Compound	Symmetry	Case	Method	Remark	Result
α-TeO2	P41212	interstitial N	r2SCAN meta-GGA	this charge state isn't settled	d_min(N–O), q = +3 1.25 Å; d_min(N–O), q = 0 1.28 Å; d_min(N–Te), q = -3 1.97 Å
ZrO2	Pca2_1, orthorhombic	N on the O site (N_O), Wyckoff 4a site, coordinated by 3 Zr and 1 O, mean neighbour distance 2.23 Å	HSE06 hybrid DFT	-	d_min(N–O), q = +2 1.37 Å; N displacement from the ideal lattice site, charge state +2 1.01 Å; d_min(N–O), q = +1 1.50 Å; N displacement from the ideal lattice site, charge state +1 0.38 Å; d_min(N–Zr), q = 0 2.11 Å; N displacement from the ideal lattice site, charge state 0 0.02 Å